Simulation summary

monoclinic NpCaBr6 (#12) by r2SCAN+rVV10 → overall nucleus-to-nucleus thickness of the 2D sheet 3.85 Å, layer-to-layer distance in the crystal 5.83 Å, minimum interatomic separation between neighbouring layers 3.91 Å
monoclinic ZnSeO3·H2O (#14) by r2SCAN+rVV10 → overall nucleus-to-nucleus thickness of the 2D sheet 3.89 Å, layer-to-layer distance in the crystal 6.41 Å, minimum interatomic separation between neighbouring layers 3.04 Å
monoclinic RhPt3Te8 (#12) by r2SCAN+rVV10 → overall nucleus-to-nucleus thickness of the 2D sheet 2.89 Å, monolayer strain on release from the crystal -3.1 %, layer-to-layer distance in the crystal 5.31 Å, minimum interatomic separation between neighbouring layers 3.47 Å
triclinic AgP15 (#2) by r2SCAN+rVV10 → overall nucleus-to-nucleus thickness of the 2D sheet 9.28 Å, layer-to-layer distance in the crystal 10.75 Å, minimum interatomic separation between neighbouring layers 3.28 Å
CdS2O6F2 (P-3) by r2SCAN+rVV10 → overall nucleus-to-nucleus thickness of the 2D sheet 6.46 Å, monolayer strain on release from the crystal -0.3 %, layer-to-layer distance in the crystal 6.89 Å, minimum interatomic separation between neighbouring layers 2.99 Å
triclinic C20H12FeN8Pt (#2) by r2SCAN+rVV10 → overall nucleus-to-nucleus thickness of the 2D sheet 14.33 Å, layer-to-layer distance in the crystal 9.10 Å, minimum interatomic separation between neighbouring layers 2.61 Å
monoclinic InBr2Cl (#5) by r2SCAN+rVV10 → overall nucleus-to-nucleus thickness of the 2D sheet 3.17 Å, layer-to-layer distance in the crystal 6.21 Å, minimum interatomic separation between neighbouring layers 3.78 Å
monoclinic Ga2MgBr4 (#12) by r2SCAN+rVV10 → overall nucleus-to-nucleus thickness of the 2D sheet 3.40 Å, layer-to-layer distance in the crystal 5.39 Å, minimum interatomic separation between neighbouring layers 3.50 Å
TiNbTe4 (P2/m) by r2SCAN+rVV10 → overall nucleus-to-nucleus thickness of the 2D sheet 3.56 Å, monolayer strain on release from the crystal 0.0 %, layer-to-layer distance in the crystal 6.98 Å, minimum interatomic separation between neighbouring layers 4.01 Å
monoclinic AuPtTe3 (#11) by r2SCAN+rVV10 → overall nucleus-to-nucleus thickness of the 2D sheet 6.49 Å, layer-to-layer distance in the crystal 9.22 Å, minimum interatomic separation between neighbouring layers 3.56 Å
monoclinic ordered RuTe1.5Se0.5 (#6) by r2SCAN+rVV10 → overall nucleus-to-nucleus thickness of the 2D sheet 3.45 Å, layer-to-layer distance in the crystal 5.98 Å, minimum interatomic separation between neighbouring layers 3.39 Å
orthorhombic TlH2SI (#51) by r2SCAN+rVV10 → overall nucleus-to-nucleus thickness of the 2D sheet 6.76 Å, layer-to-layer distance in the crystal 6.11 Å, minimum interatomic separation between neighbouring layers 2.75 Å
monoclinic niobium trisulphide (#14) by r2SCAN+rVV10 → overall nucleus-to-nucleus thickness of the 2D sheet 6.22 Å, layer-to-layer distance in the crystal 9.11 Å, minimum interatomic separation between neighbouring layers 3.55 Å
monoclinic Li2C5O5·2H2O (#15) by r2SCAN+rVV10 → overall nucleus-to-nucleus thickness of the 2D sheet 6.84 Å, layer-to-layer distance in the crystal 7.15 Å, minimum interatomic separation between neighbouring layers 1.67 Å
monoclinic ordered CaI0.5Cl1.5 (#12) by r2SCAN+rVV10 → overall nucleus-to-nucleus thickness of the 2D sheet 4.27 Å, layer-to-layer distance in the crystal 6.19 Å, minimum interatomic separation between neighbouring layers 3.89 Å
TaWSeS3 (Pm) by r2SCAN+rVV10 → overall nucleus-to-nucleus thickness of the 2D sheet 3.25 Å, monolayer strain on release from the crystal 0.0 %, layer-to-layer distance in the crystal 6.21 Å, minimum interatomic separation between neighbouring layers 3.54 Å